DFT results

We ran binary-encounter-Bethe (BEB) theory on Hartree-Fock orbitals with an ωB97M-V threshold on gaseous RuF2(NH2) (name: amidodifluororuthenium) (remark: not checked against measurements; Hartree-Fock's electronic state may differ from DFT's; a ground state's spin is unsure) and found that its total electron-impact ionization cross section Q<sub>ion</sub>(10 eV) is 0.0312 Å², its total electron-impact ionization cross section Q<sub>ion</sub>(12 eV) is 0.115 Å², its total electron-impact ionization cross section Q<sub>ion</sub>(15 eV) is 0.596 Å², its total electron-impact ionization cross section Q<sub>ion</sub>(20 eV) is 1.94 Å², its total electron-impact ionization cross section Q<sub>ion</sub>(30 eV) is 4.63 Å² and its total electron-impact ionization cross section Q<sub>ion</sub>(50 eV) is 7.30 Å².

When gaseous Ru(OAc)3 (name: tris(acetato)ruthenium) is calculated with binary-encounter-Bethe (BEB) theory on Hartree-Fock orbitals with an ωB97M-V threshold (remark: not checked against measurements; its ionization threshold is unsure; Hartree-Fock's electronic state may differ from DFT's), the total electron-impact ionization cross section Q<sub>ion</sub>(10 eV) is 0.153 Å², the total electron-impact ionization cross section Q<sub>ion</sub>(12 eV) is 0.368 Å², the total electron-impact ionization cross section Q<sub>ion</sub>(15 eV) is 1.48 Å², the total electron-impact ionization cross section Q<sub>ion</sub>(20 eV) is 5.61 Å², the total electron-impact ionization cross section Q<sub>ion</sub>(30 eV) is 13.5 Å² and the total electron-impact ionization cross section Q<sub>ion</sub>(50 eV) is 21.2 Å².

We ran binary-encounter-Bethe (BEB) theory on Hartree-Fock orbitals with an ωB97M-V threshold on gaseous Se(OH)(OEt) (name: ethoxo(hydroxo)selenium) (remark: not checked against measurements) and found that its total electron-impact ionization cross section Q<sub>ion</sub>(10 eV) is 0.253 Å², its total electron-impact ionization cross section Q<sub>ion</sub>(12 eV) is 0.674 Å², its total electron-impact ionization cross section Q<sub>ion</sub>(15 eV) is 1.60 Å², its total electron-impact ionization cross section Q<sub>ion</sub>(20 eV) is 3.96 Å², its total electron-impact ionization cross section Q<sub>ion</sub>(30 eV) is 7.75 Å² and its total electron-impact ionization cross section Q<sub>ion</sub>(50 eV) is 11.1 Å².

We ran binary-encounter-Bethe (BEB) theory on Hartree-Fock orbitals with an ωB97M-V threshold on gaseous BBr2 (name: boron dibromide) (remark: not checked against measurements) and found that its total electron-impact ionization cross section Q<sub>ion</sub>(10 eV) is 0.207 Å², its total electron-impact ionization cross section Q<sub>ion</sub>(12 eV) is 0.517 Å², its total electron-impact ionization cross section Q<sub>ion</sub>(15 eV) is 1.88 Å², its total electron-impact ionization cross section Q<sub>ion</sub>(20 eV) is 4.37 Å², its total electron-impact ionization cross section Q<sub>ion</sub>(30 eV) is 7.35 Å² and its total electron-impact ionization cross section Q<sub>ion</sub>(50 eV) is 9.40 Å².